Calculated properties

- triclinic C10H24Cu2N4O8 (space group P-1), at 0.5 GPa: HSE06+D3(BJ) (remark: not the ground state; doubtful) me* 5.34 m0
- cubic Ag2 Al1 Cl6 Na1 (space group Fm-3m): HSE06 me* 0.42 m0
- Si3Ge4 (space group C2/m), at 1 GPa: GFN1-xTB (tight binding) (remark: doubtful) me* 0.33 m0
- orthorhombic Ge2 H6 O2 S1 (space group Cmcm), -2.25% uniaxial strain along [010], other dimensions held: HSE06+D3 me* 0.76 m0
- trigonal O8 Ti1 W2 (space group P-3m1), on the lattice of ZrW2O8: r2SCAN+D3(BJ) (remark: doubtful: it relaxed to a cell whose proportions differ from the given one's by over 8%) me* 0.98 m0
- rhombohedral As3 B5 P1 Sb1 (space group R3m), +1% biaxial strain in the (0001) plane: GFN1-xTB (tight binding) me* 0.39 m0
- rhombohedral Ba2 Nb1 O6 Tl1 (space group R-3), -0.8% uniaxial strain along [0001]: r2SCAN me* 0.35 m0
- monoclinic Ga2 O7 Si2 (space group C2/m): HSE06 me* 0.39 m0
- tetragonal C1 Cl1 Sb1 (space group I4mm): MVS me* 1.30 m0
- Ba2SrTi3O9 (space group Cm): r2SCAN me* 0.87 m0
- triclinic C4H5N3O5 (space group P-1): HSE06+D3(BJ) me* 4.26 m0
- monoclinic Hf2 N2 O1 (space group C2/m), +2% biaxial strain in the (001) plane, other dimensions held: r2SCAN me* 1.24 m0
- monoclinic Bi4 Cs4 Hg1 Rb4 Zn1 (space group C2/m), at 0.5 GPa: PBEsol me* 0.23 m0
- α-CF4: HSE06+D3 me* 0.67 m0
- triclinic C8H8OS2 (space group P-1), +1.5% biaxial strain in the (001) plane, other dimensions held: rVV10 (remark: doubtful) me* 4.47 m0
- monoclinic Ag1 Au1 N2 O6 (space group P2): PBEsol me* 1.65 m0